interstitial carbon in the subsurface region of stepped Ir(211), 1.4 × 10¹⁴ C atoms/cm², most stable position down to a depth of 2.15 Å by RPBE on rescaled rev-vdW-DF2 geometries (remark: the same calculation in rev-vdW-DF2 missed its lab check on pure metals) => C absorption energy relative to CH4(g) − 2 H2(g) (negative if exothermic) 2.64 eV, relative energy (on-surface carbon taken as zero) 1.14 eV